Calculated properties

When a surface O atom (bonded to N of the adsorbate; 1.6 Å above the adsorbate-free surface's top heavy atom) beside reacted NF3 (split into NO (with O from the slab, with no bond to the surface) and 3 × F (on Zn)) on wurtzite ZnO(10$\bar{1}$0) bearing 11.9 F per nm² after fluorination (adsorption density 0.75 nm⁻²) is calculated with r²SCAN+rVV10 (remark: the surface is metastable, as it has a lower form; other products may be lower), the interatomic distance of the O-N bond (substrate to adsorbate) is 1.09 Å.